AlInO3 [R3c, no. 161], +2% axial strain in the [1-100] direction
functional: PBEsol
computed E_gap: 2.36 eV